First-principles data

Formula  Space group  Functional  Result
Ti4CrFe3  P4/mmm  r2SCAN  C11 364 GPa; C12 79.7 GPa; C13 97.4 GPa; C33 324 GPa; C44 86.5 GPa; C66 80.1 GPa
Ag₆CaSr  Pmm2, orthorhombic  r2SCAN  C44 16.4 GPa; C55 21.0 GPa; C66 27.1 GPa
Ta6Nb5  C2/m  r2SCAN  C11 253 GPa; C12 150 GPa; C13 162 GPa; C22 253 GPa; C23 166 GPa; C33 245 GPa
Ba2CuAuSb2  P-6m2  r2SCAN+rVV10  C11 111 GPa; C12 39.6 GPa; C13 28.9 GPa; C33 67.9 GPa; C44 30.2 GPa